When Ru(CH2CHCHCH2)(PhEt) adsorbed on Ru(0001) precovered with 0.6 PhEt per nm² (1.59 nm² cell, PhEt: ethylbenzene) is calculated with rev-vdW-DF2 (remark: a bond is so stretched that an adsorbate may be little more than its pieces), the Ru-H bond length within the adsorbate is 1.96 Å and the C-H bond length within the adsorbate is 1.15 Å.